Calculated properties

crystal & symmetry & case & functional & result \\
\hline
Al4AsP3 & Amm2, orthorhombic & with the lattice vectors of Ga4P3As & PBE0 & computed smallest direct gap 2.816 eV \\
cesium aluminum hydride & F-43m, cubic & - & SCAN+rVV10 & computed smallest direct gap 4.805 eV \\
Ge2Si2Sn & Cm, monoclinic & - & HSE06 hybrid DFT & computed smallest direct gap 1.064 eV \\
F6KRhSr & P312, trigonal & +1.5% biaxial strain parallel to (11-20) & HSE06 hybrid DFT & computed smallest direct gap 4.523 eV \\
AuI4Rb5 & I4/mmm, tetragonal & +0.5% biaxial strain parallel to (001) & optPBE-vdW & computed smallest direct gap 3.074 eV \\
AlGaIn2S4 & I-42m, tetragonal & - & HSE06 hybrid DFT & computed smallest direct gap 0.676 eV; hole mass (harmonic mean over directions) 0.457 m_e \\
Ba2O6TiZr & Amm2, orthorhombic & - & AK13 & computed smallest direct gap 3.612 eV \\
AcF2I & P-3m1, trigonal & -1.6% uniaxial strain parallel to [1-100] & r2SCAN+D3(BJ) & computed smallest direct gap 4.833 eV \\